DFT results

Q: What does TM give for Mg₂Zn₄Se₅Te (space group Cm)?
A: The theoretical smallest direct gap is 1.260 eV.

Q: What does HSEsol give for ScHSSe (space group Cmc2₁) ((010) in-plane biaxial strain of +1%)?
A: The theoretical smallest direct gap is 2.478 eV and the median energy of the optical transitions is 6.000 eV.